Computed values

RPA@r2SCAN gives CsLiH4N2 (Pm) (remark: doubtful: it includes the strain energy of another functional's geometry) an E_form of -0.34 eV per atom. N12 predicts that damiaoite (PtIn2) (+3% shear, axes [110] and [001]) (remark: without LO-TO splitting) has a highest phonon wavenumber at q = 0 (without LO–TO splitting) of 140 cm^-1.